{"formula": "NiC4N2H8O4", "sg": "C2/m", "case": "sheet, 1 layer", "xc": "vdW-DF2", "magnetic moment [μB/atom]": 0.1}
{"formula": "RuRhCo", "sg": "I4mm", "case": "(110) surface, 9.3 Å film", "xc": "PBEsol", "remark": "doubtful", "magnetic moment [μB/atom]": 0.3}